DFT results

[optB88-vdW//rev-vdW-DF2] Pt2Si (diplatinum silicide) (I4/mmm, no. 139), (213)-oriented surface, outer planes as cut: Pt/Pt/Si/Pt at depths of 0.0/0.7/1.0/1.3 Å, axes: 4.0 × 4.0 × 6.0 Å (remark: not checked against measurements): γ_surf (at mid-range chemical potentials) = 1.92 J m⁻²